First-principles data

Cu1 O1 Tl1 in I-4m2, tetragonal, temperature: 300, bands: hse06, carriers: holes, doping: 19 by AMSET without the carriers' screening of phonons (r2SCAN's bands fitted to HSE06's, with spin-orbit coupling) → Seebeck coefficient with 10¹⁹ holes per cm³ at 300 K by AMSET 385 μV/K, peak power factor with holes at 300 K by AMSET 5.5 μW/(cm K²), peak power factor with holes at 300 K by AMSET along the best axis 6.5 μW/(cm K²), ratio of the best axis's peak power factor with holes at 300 K by AMSET to the worst axis's at that doping 1.8, peak figure of merit with holes at 300 K for an assumed lattice 0.13